Q: What does DFT-PBEsol give for HfO2 (hafnium oxide) (Pca2_1) ((001) biaxial strain, ε = -1.5%)?
A: The length of lattice vector a is 5.127 Å, the cell length b is 4.923 Å, the unit-cell edge length c is 5.072 Å, the crystallographic density D_x is 10.92 g/cc, the average distance from each atom to its closest neighbor is 2.041 Å and the smallest first-neighbour distance of hafnium is 2.011 Å.
Experiment gives unstrained HfO2 (phase not stated) a density of 10.1 g/cm³.

Q: What does PBE+U give for NaMn4SbO7 (Cmc2_1)?
A: The length of lattice vector a is 6.556 Å, the cell length b is 10.93 Å and the unit-cell edge length c is 10.11 Å.

Q: What does DFT-PBE give for Sc2CoAl3 (P63/mmc)?
A: The length of lattice vector a is 5.291 Å and the unit-cell edge length c is 8.270 Å.

Task: estimate the PBE+D3(BJ) result for the niobium molybdenum sulfide Nb3MoS8 (Cm) ((100) biaxial strain, ε = +1.2%).
Answer: length of lattice vector a 11.83 Å, cell length b 3.303 Å, unit-cell edge length c 11.45 Å, crystallographic density D_x 4.743 g/cc, average distance from each atom to its closest neighbor 2.443 Å and smallest first-neighbour distance of niobium 2.421 Å

Task: estimate the PBE+U result for Sr2CaMn3O6 (Fmmm).
Answer: length of lattice vector a 9.381 Å, cell length b 11.53 Å and unit-cell edge length c 13.64 Å

Task: estimate the DFT-PBEsol result for InTiF4 (P-43m).
Answer: length of lattice vector a 5.090 Å, crystallographic density D_x 3.005 g/cc and average distance from each atom to its closest neighbor 1.972 Å

Q: What does DFT-PBE give for high-temperature hexagonal cesium copper trichloride (P6_3/mmc) (under 0.5 GPa pressure)?
A: The length of lattice vector a is 7.250 Å, the unit-cell edge length c is 5.996 Å, the crystallographic density D_x is 3.684 g/cc, the average distance from each atom to its closest neighbor is 2.687 Å, the smallest first-neighbour distance of chlorine is 2.452 Å and the maximum first-shell Cl–neighbour separation r_max is 2.452 Å.
As measured, CsCuCl3 (α, P63/mmc) at ambient pressure has a = 7.212, c = 6.141 Å (single crystal, 430 K, X-ray diffraction).

Q: What does DFT-PBE give for half-Heusler MgAuSn (under 1.5 GPa pressure)?
A: The length of lattice vector a is 6.465 Å, the crystallographic density D_x is 8.357 g/cc, the average distance from each atom to its closest neighbor is 2.799 Å, the smallest first-neighbour distance of gold is 2.799 Å, the maximum first-shell Au–neighbour separation r_max is 2.799 Å and the (V − V_0)/V_0 is -2.062 %.
In the lab, MgAuSn (filled zinc blende type, F-43m) at ambient pressure shows a = 6.41 Å.